[r2SCAN+rVV10] hydroxylated m-HfO2(-111) (2.3 terminal OH nm⁻², 2.3 bridging OH nm⁻²), reaction O-H* + TiI4 → O-TiI3* + HI (first ligand exchange), simulation box cross-sectional area: 1.31 nm2: outward dipole moment change Δμ per cell after the reaction step, relative to the surface before it, excluding any gas-phase product = -0.59 e Å
[RPBE//r2SCAN+rVV10] InF3 (01-12) surface, ligand transfer F* + Si(CH3)3(NMe2) → NMe2* + SiF(CH3)3, which hands NMe2 to a top In atom (originally bonded to 6 F), periodic surface cell, 1.17 nm² in area (remark: r2SCAN+rVV10 missed its lab check on barriers; a lower path may exist): intrinsic activation energy (relative to the adsorbed reactant) = 0.87 eV, ETS relative to the separated reactants = 1.35 eV, reverse activation energy from the adsorbed products = 1.06 eV
[DD-PBE0 on HSE06 geometries] wurtzite AlN [P63mc], Ti on Al's site, charge 0, spin 1/2, about Cs symmetry, nucleus: Al with 4 N at 1.86 to 1.90 Å, 3.17 Å from the atom with the most spin, mean of 2 alike (remark: the isotropic part lacks core polarization): ²⁷Al isotropic hyperfine coupling constant = 13.3 MHz, ²⁷Al anisotropic hyperfine constant b (A∥ = a + 2b) = 1.05 MHz
[r²SCAN] low quartz (silica), B–Ge complex (B_Si–Ge_Si), net magnetization 1 μB (q = -2), 0 μB (q = -3), metastable geometry for q = -2 (remark: it has rearranged away from the named sites; one charge is never the lowest (negative U); the pair isn't bound at some charges; an unsure charge correction): generalized coordinate change ΔQ, charge states -2/-3 = 2.68 amu^½ Å, largest single-atom relaxation between charge states -2 and -3 = 0.27 Å
[HSE06-D3//r2SCAN+rVV10] acetylacetone (enol) adsorbed on β-Si3N4(10-10) with 4.5 NH2 and 4.5 NH per nm², 0.76 intact molecules per nm² (remark: not checked against measurements; at best metastable, as a reacted form is lower in r2SCAN+rVV10): adsorption energy, negative when adsorption is favourable = -0.94 eV
[dielectric-dependent r2SCAN hybrid on r2SCAN geometries] SiC (silicon carbide) [F-43m, no. 216], Cu_Si at the C core of the 90° Shockley partial dislocation, Burgers vector 1/6⟨112⟩, line along ⟨110⟩, glide plane (111), core structure: glide set, with the double-period reconstruction, one defect per 12.3 Å of line (remark: the same calculation in r2SCAN missed its lab check in Si): Eb to the dislocation (q = 0, Eb > 0 attractive) = 1.71 eV
[RPBE//r2SCAN+rVV10] H-covered Si(100)-(2×1) at 1 ML (one H per dimer atom), reaction Si-H* + Co(iPr-amd)2 → Si-Co(iPr-amd)* + HiPr-amd (ligand exchange on a hydrogen-ended surface; iPr-amd = N,N'-diisopropylacetamidinato), slab model with a 1.18 nm² lateral cell (remark: not checked against measurements; crowded by its periodic images): activation barrier from the adsorbed state = 2.19 eV, reverse activation energy from the adsorbed products = 0.94 eV
[PBEsol ΔSCF on r2SCAN geometries] wurtzite gallium nitride, Be–H complex (Be_Ga–H_i), charge 0, atom: Be with 3 N at 1.70 Å, part of the defect (remark: such values missed their lab check, which had only other elements): Be 1s core-level binding energy shift relative to substitutional Be on the Ga site in charge state -1 = 0.76 eV
[r2SCAN+rVV10] rearranged form of fluorinated α-Al2O3(1-102), with terminal F and bridging F, after adsorbing 4.9 HF per nm², periodic surface cell, 1.22 nm² in area (remark: a rebuilt layer, which a real surface needn't reach): number of broken back bonds per cell = 17
[RPBE//r2SCAN+rVV10] fluorinated monoclinic ZrO2(-111), with 18.0 F per nm², etch step HF(g) → F (on 1 Zr) + H (on 1 O), with the surface's Zr-F and Zr-F formed, and O-Zr and Zr-F parted (HF splitting its H-F bond, starting over Zr and O), 1.33 nm² cell (remark: not checked against measurements; the surface is metastable, as it has a lower form): E_ads = E(surface + reactant) − E(surface) − E(reactant) = 0.01 eV, ΔE_rxn from isolated reactants to product = 0.80 eV
[r2SCAN + T-matrix] zinc-blende GeSi [F-43m], Sb on Si's site, ordered model, charge +1 (remark: not checked against measurements; the real, disordered material conducts heat much less well): f_res,min from the phonon scattering phase shifts, sharp or broad resonance = 2.4 THz
[PBEsol on r2SCAN geometries] Al3Ru2 [I4/mmm, no. 139], Ir diffusing by the vacancy mechanism, on the Al sublattice, in a pair with one Al vacancy (remark: the same calculation in r2SCAN missed its lab check; an upper bound): activation energy of diffusion at a fixed vacancy concentration = 0.58 eV
[HSE06] ferroelectric LiNbO3 [R3c], Fe on Li's site (remark: this charge state isn't settled): nearest-neighbor Fe-O distance (charge state -3) = 2.04 Å, displacement of Fe from the lattice site in charge state -3 = 0.13 Å
[HISS] F_O in a-In2O3 (remark: a learned potential made the glass; not checked against measurements; the sites that gave a value needn't be typical; some of the neutral vacancies are shallow in r2SCAN, and may ionise in a larger cell): standard deviation over sites of the Fermi level, counted upwards from the conduction band minimum, at which the ion takes two electrons and parts into a neutral O vacancy and a distant ion (charge +1) = 0.27 eV
[PBEsol on rescaled r2SCAN geometries] Ru (ruthenium) [P63/mmc, no. 194], interstitial C paired with Si substituting for Ru, 96-atom host supercell (remark: not checked against measurements; the interaction reaches far, so further shells and periodic images may matter): E_bind for the most energetically favourable geometry found (positive if bound) = 0.120 eV
[rev-vdW-DF2] H diffusion along the coincidence interface of Rh(111) with two sheets of graphene, cell matching 13:16, misorientation 13.9°, strain on graphene -1.6%/-1.6% (remark: the same calculation in r2SCAN missed its lab check; an idealized interface): E_segr vs the solute in its ground-state site in bulk Rh (<0 = bound) = -0.76 eV
[rev-vdW-DF2//r2SCAN+rVV10] bare cubic TaN(100), distorted, reaction BH3 → BH2* + H* (dissociative adsorption), slab model with a 1.54 nm² lateral cell (remark: r2SCAN+rVV10 missed its lab check on barriers; a structure isn't fully relaxed; its electronic state is in doubt; the ideal slab's distortion is peculiar to this cell): activation energy for the back reaction = 0.00 eV
[PBEsol] ZnO with 8.33% cation-site Y doping compensated by 4.17% cation-site vacancies in the layered-hexagonal (h-BN-type) phase, layers held planar, no applied stress, one SQS realization with cell contents Zn42Y4O48 (remark: not checked against measurements): unit-cell edge length a = 3.449 Å, cell parameter c = 4.501 Å
[RPBE//rev-vdW-DF2] dissociation of adsorbed CH3CHNCH3 into adsorbed CH3CNCH3 and H on Ni/Si-terminated NiSi(010) (b < a < c setting) (remark: not checked against measurements): ΔE_rxn (species adsorbed separately) = -0.08 eV
[RPBE on rescaled r2SCAN geometries] Cu (copper) [Fm-3m, no. 225], decohesion at a (111) layer of aluminum atoms substituting for copper, 2.01 Al atoms/nm² (1 per 9 primitive surface cells), charge-neutral supercell, cleaved between atomic layers 2.06 Å apart (remark: not checked against measurements): rigid ΔW_sep per Al atom (doped minus pure crystal) = -0.03 eV, rigid-block cohesive strength estimated at the separation of maximum traction in r2SCAN = 17.2 GPa, relative change in peak traction compared with the pure crystal, estimated at the r2SCAN peak opening = -0.6 %
[r²SCAN] non-crystalline In–Ga–Zn oxide with [In]:[Ga]:[Zn] = 2:1:3, Zn atom (bonded to 4 O; 2.93 Å from the defect) at an O vacancy holding one H (charge +1; as H on metal; the missing O was bonded to 4 In; nearest metals In at 2.1 Å, In at 2.2 Å, In at 2.4 Å, In at 2.7 Å and Zn at 3.0 Å) (remark: such values missed their lab check; a learned potential made the glass): ⁶⁷Zn quadrupolar coupling constant C_Q = 21.9 MHz, quadrupolar asymmetry = 0.34
[PBEsol on r2SCAN+rVV10 geometries] ferroelectric Pca2_1 Hf0.5Zr0.5O2(001) film sandwiched between O-terminated RuO2(100) electrodes under short-circuit conditions, 8 cation planes thick, ordered alloy, rutile RuO2 strained to fit the film, abrupt single-domain model, polarization counted from cubic fluorite, with 1 O added for each outermost cation at its top interface (remark: not checked against measurements; an energy is sensitive to spin): Eup − E_down per unit area = -0.92 J m-2
[harmonic transition-state theory on RPBE//rev-vdW-DF2] reaction Si3H8* → SiH3SiHSiH3* + H* on Si-terminated tetragonal WSi2(112) precovered with 4.0 N(CH3)2 per nm², slab area 1.24 × 10⁻¹⁴ cm² per cell: log10 of the reverse rate coefficient in s⁻¹ per surface site at 300 °C, for unit coverages of the reacting species = 0.8, decadic logarithm of the reactive sticking coefficient at 300 °C in the absence of blocking by the layer = -28.4
[rev-vdW-DF2 on r2SCAN+rVV10 geometries] amorphous Si2N2O network, reaction Si-N + HCl → Si-Cl + H-N of one molecule with one Si-N bond, for one typical Si–N bond of length 1.76 Å, Si bound to 1 O and 3 N, departing N bound to 3 Si, Si–N–Si angles of 134° and 139° to this bond (remark: the same calculation in r2SCAN+rVV10 missed its lab check on reaction energies; a learned potential made the glass): energy change on reaction, starting from the free gas and the gas-free glass (negative when favoured) = 1.43 eV
[DD-r2SCAN] B4 zinc oxide, Na–S complex (Na_Zn–S_O), lowest-energy structure taken separately for each charge (remark: not checked against measurements): relaxation volume in charge state +3 with the Fermi level at the valence band maximum = 26.4 Å^3, ΔV_rel (q = +3, EF = EC) = 33.8 Å^3, strain derivative of the defect formation energy, dE_f/dε, for biaxial tension in the (001) plane, q = +3, EF at the VBM = -206 meV/%, strain derivative of the defect formation energy for uniaxial stress along [100] (tensile strain positive), charge state +3, EF at the VBM, minimum over defect orientations = -67 meV/%, max. dE_f/dε over orientations (uniaxial stress ∥ [100], tensile ε > 0, q = +3, EF = E_VBM) = -35 meV/%
[ωB97M-V/C-PCM//B3LYP-D4] Si–C scission (cluster: Si(CH3)(OH)2-CH3, model for: low-k SiCOH, etchant: aq. F⁻), microsolvated by 3 extra waters, 1 mol/L etchant, associative route (remark: this method missed its lab check): free energy of the pre-reaction complex with respect to the isolated reactants at 25 °C = 16.6 kJ mol⁻¹, activation free energy from the separated reactants to the first transition state (Si–F bond formation) at 25 °C = 75.5 kJ mol⁻¹, ΔG(INT) vs. separated reactants (adduct, 25 °C) = 56.2 kJ mol⁻¹, relative free energy of TS2 at 25 °C (Si-C cleavage and H transfer, separated reactants taken as zero) = 160.0 kJ mol⁻¹, G_rel of the product complex (25 °C, reference: infinitely separated reactants) = -65.0 kJ mol⁻¹
[HSE06 on r2SCAN geometries] amorphous oxide of Ga and Zn in the atomic ratio 2:1, O atom (bonded to 2 Ga and 1 Zn; 3.81 Å from the defect) at interstitial H (charge -1; as a hydroxyl; nearest metals Ga at 2.4 Å, Zn at 2.5 Å, Ga at 2.7 Å, Zn at 2.8 Å and Ga at 2.9 Å) (remark: such values missed their lab check; a learned potential made the glass; metals trap two of the electrons; includes a lasting rearrangement of the glass): ¹⁷O quadrupolar coupling constant C_Q = 4.93 MHz
[r2SCAN ΔSCF on r2SCAN+rVV10 geometries] Cl–Ge(100)(2×1) with one Ge–Cl bond per dimer atom, C atom (in C8H24HfN4; bonded to 3 H and N; C-N 1.48 Å; one of 2 alike) of reacted Hf(NMe2)4 (turned into C8H24ClHfN4 (with Cl from the slab, on Ge)), 0.78 nm⁻² coverage (remark: not checked against measurements; other products may be lower): core-level shift of C 1s, referenced to C bonded to 3 H and N in isolated Hf(NMe2)4, mean of 8 such atoms = -0.30 eV, initial-state part of the C 1s shift relative to C bonded to 3 H and N in gaseous Hf(NMe2)4, a mean over 8 such atoms = 1.56 eV, ΔEFS for C 1s relative to C bonded to 3 H and N in gaseous Hf(NMe2)4, mean of 8 such atoms = -1.86 eV
[HSE06] In-on-Hf substitutional defect near the amorphous HfO2/amorphous In3GaZn2O8 heterointerface, at a depth of 1.2 Å in amorphous HfO2 from interface 1, 6-fold coordinated by O (remark: one site in one model): M_tot (spin) for charge state 0 = 1 μB, In–O bond length, the shortest bond of the In atom, in charge state 0 = 2.048 Å, IAO partial charge on In (charge state 0) = 1.19 e, maximum Hirshfeld spin moment on a single atom (O), charge state 0 = 0.82 μB
[ωB97M-V/SMD//B3LYP-D4 with 12 explicit outer waters] reaction of [Ir(H2O)6]³⁺ with CH2N5⁻ in water to give [Ir(CH3N5)(OH)(H2O)4]²⁺ and H2O, ligand, in any protonation state: 5-aminotetrazolate (remark: this method missed its lab check; the method's mean absolute error on like measurements is 2.5 log units; a structure keeps a stray imaginary mode): log10 K_assoc at T = 25 °C = 10.7, standard Gibbs free energy change for the reaction at 25 °C = -61.3 kJ mol⁻¹